First-principles data

[DFT (LDA)] Ta2SbAsO10 (P-4): electron effective mass m* = 0.54 m₀
[DFT (r2SCAN)] Cu2HgSiSe4 (I-42m) (remark: doubtful: the gap is so narrow that the bands may be inverted): electron effective mass m* = 0.05 m₀
[BLYP] ZnY2GeO6 (R-3): electron effective mass m* = 0.47 m₀
[DFT (r2SCAN)] ordered PbCdS1.5Te0.5 (R3m): electron effective mass m* = 0.75 m₀
[DFT (r2SCAN)] Sr2MgBN3 (P4/mmm): electron effective mass m* = 0.21 m₀
[hybrid DFT (HSE06)] K3H2F (I4/mmm): electron effective mass m* = 0.80 m₀
[TASK] lithium tantalum selenide LiTaSe2 (P-6m2): electron effective mass m* = 0.60 m₀
[DFT (r2SCAN)] scandium gold sulfide ScAuS2 (R3m): electron effective mass m* = 0.44 m₀